{"compound": "Rh8Ni", "space_group": "No. 139", "system": "(0 0 1) facet, film thickness 7.5 Å", "method": "PBEsol", "DOS within ~0.2 eV of EF [states/eV per atom]": 1.903}
{"compound": "HfNb2Mo3", "space_group": "No. 123", "system": "Nb-site Ta, on 1 of 8 sublattice sites", "method": "r2SCAN", "lattice parameter along the a axis [Å]": 3.236, "cell length c [Å]": 9.823, "average bond length at the dopant site (8 nearest neighbors) [Å]": 2.786, "relative variation of the volume per atom [%]": -0.007}
{"compound": "Ga3AlAsSb3", "space_group": "P1", "system": "Ge substituting for Sb (site 2 of 3), 1 in 12", "method": "HSE06", "ΔE_sub [eV]": 1.02}
{"compound": "ordered Hf1.5Zr0.5Rh", "space_group": "No. 123", "system": "neutral Zr on the Hf site (13-fold site), 24-atom supercell, elemental reference states", "method": "r2SCAN+SOC", "remark": "doubtful: it includes the strain energy of another functional's geometry", "defect formation enthalpy ΔHf [eV]": 0.04}
{"compound": "TlHSnF6", "space_group": "No. 1", "system": "Sn-site Nb, on 1 of 4 sublattice sites", "method": "PBEsol", "total spin magnetic moment of the cell [Bohr magnetons]": 1, "maximum spin magnetic moment on a single atom [Bohr magnetons]": 0.517}
{"compound": "ErTiGe", "system": "(001) film, thickness ≈ 8 Å, La substituted for the outermost Er", "method": "HSE06", "DOS within ~0.2 eV of EF [states/eV per atom]": 0.329, "spin polarization P close to the Fermi level [%]": 17.00, "maximum spin magnetic moment on a single atom [Bohr magnetons]": 0.763}
{"compound": "Pb3SnSe4", "space_group": "No. 123", "system": "(1 1 0) facet, film thickness 12.1 Å", "method": "HSE06", "calculated minimum direct band gap [eV]": 1.330}
{"compound": "Ta2CrSe6", "space_group": "No. 12", "method": "rVV10", "mean atomic volume [Å3/atom]": 23.2}
{"compound": "Ca4Ag2BiSbS8", "space_group": "No. 12", "method": "LDA", "remark": "doubtful", "me* [m₀]": 0.30}
{"compound": "Hf2Si", "space_group": "No. 140", "system": "Si-site Na, on 1 of 8 sublattice sites", "method": "r2SCAN+SOC", "remark": "doubtful: it includes the strain energy of another functional's geometry", "ΔE_sub [eV]": 5.52}
{"compound": "IrPtNi2Al4", "space_group": "No. 107", "method": "PBEsol", "formation energy [eV/atom]": -0.79}
{"compound": "Nb4RuRhAl6", "space_group": "P-3m1", "method": "LDA", "mean atomic volume [Å3/atom]": 15.0}